Simulation summary

M11 gives a neutral Te vacancy defect (Vac_Te) (site 3 of 6) in BiInSb2Te6 (space group P1) (30-atom cell) (remark: doubtful) a calculated widest DOS gap near the Fermi level EF of 3.680 eV and a calculated energy gap between occupied and unoccupied states of 3.680 eV.

PBEsol gives a (10-10) slab of SrPdIn (space group P-62m) (13.0 Å film) a work function of 2.63 eV.

HSEsol predicts that a (100) film of Pd8Au3 (about 8 Å thick ({510} on the underlying cubic axes), with Ag for the outermost Pd) has a work function of 4.85 eV.

SCAN+rVV10 predicts that Au substituting for Ag in SrPtAgGa2 (space group Cmme) (1 in 6) has a DOS within ~0.4 eV of EF of 0.484 states/eV per atom.

PBEsol predicts that CaP (space group P-62m) has a formation enthalpy of -1.12 eV per atom.

TASK predicts that a (111) slab of MoO2 (space group Fm-3m) (8.5 Å film) has a magnetic moment per atom of 0.67 μB per atom.

r2SCAN predicts that Zn substituting for Al (site 1 of 3) in AgAl (space group P3m1) (8.33% Zn) has a DOS within ~0.4 eV of EF of 0.288 states/eV per atom.

LDA predicts that a (10-11) slab of Hf3N2 (space group R-3c) (9.1 Å film) (remark: doubtful: it includes the strain energy of another functional's geometry) has a surface energy of 2.88 J/m2.

r2SCAN predicts that a neutral Te interstitial in AuAsTe4 (space group C2/m) (36-atom cell) has a DOS within ~0.4 eV of EF of 0.477 states/eV per atom.

r2SCAN gives Zn4SSeTe2 (space group R3m) an a-axis length of 4.127 Å and a c of 40.33 Å.

r2SCAN+rVV10 predicts that a neutral O vacancy defect (Vac_O) in CdCoC2O6 (space group R-3) (40-atom cell, from the pure elements) has an E_form of 4.73 eV.

HSE06 predicts that Ti10Ga6C (space group P-31m) has an elastic stiffness constant C33 of 222.1 GPa, an elastic stiffness constant C44 of 93.18 GPa and a ν (Hill average) of 0.235.

LDA predicts that Pb replacing Al (Pb_Al) (next to 4 Ag and 8 Al) in Ag6Al5 (space group Cm) (1 in 15) (remark: doubtful: it includes the strain energy of another functional's geometry) has a substitutional energy of 1.18 eV.

PBEsol gives Y4O (space group Pm-3m) a DOS within ~0.4 eV of EF of 1.095 states/eV per atom.

r2SCAN+rVV10 gives RuTlOCl4 (space group C2/m) a formation enthalpy of -0.98 eV per atom.

r2SCAN+SOC predicts that a (110) slab of Ca2LaCu (space group P4mm) (10.2 Å film) (remark: doubtful: it includes the strain energy of another functional's geometry) has a surface energy of 0.61 J/m2.

PBEsol predicts that ZrRuIrAl (space group F-43m) has a GH of 110.8 GPa, a Young's modulus E in the Hill approximation of 285.3 GPa, an elastic stiffness constant C11 of 375.9 GPa, an elastic stiffness constant C12 of 148.0 GPa, an elastic stiffness constant C44 of 108.7 GPa and a ν (Hill average) of 0.288.

PBEsol gives Pb replacing In (Pb_In) (site 2 of 2) in In4GaAlN6 (space group R3) (1 in 8) (remark: doubtful: the moment doesn't fit the electron count, so bands are partly filled on this k-mesh) a total spin moment per cell of 0.875 μ_B and a highest spin magnetic moment among all atomic sites of 0.168 μ_B.

HSE06 predicts that Al replacing Sn (Al_Sn) (next to 2 Si and 2 Sn) in Sn4Ge3Si9 (space group Pm) (1 in 8) (remark: doubtful: it includes the strain energy of another functional's geometry) has a substitutional energy of 0.24 eV.

r2SCAN predicts that As substituting for Si in MgSiO3 post-perovskite (space group Cmcm) (1 in 12) has a total spin moment per cell of 1 μ_B and a highest spin magnetic moment among all atomic sites of 0.250 μ_B.

r2SCAN predicts that a neutral Cu vacancy defect (Vac_Cu) (next to 10 Cu and 2 Mo) in MoCu5 (space group R-3c) (36-atom cell, Cu-rich) has an E_form of 1.03 eV.

r2SCAN gives SrAg4 (space group I4/mmm) a DOS within ~0.4 eV of EF of 0.338 states/eV per atom.

WC gives the (100) surface of CaZn2Sn2 (space group I4/mmm) (4.5 Å film) a work function of 3.55 eV.

HSE06 predicts that the (100) surface of Ag2InGaSe2Te2 (space group C2) (12.5 Å film) has a calculated minimum direct energy gap of 1.006 eV.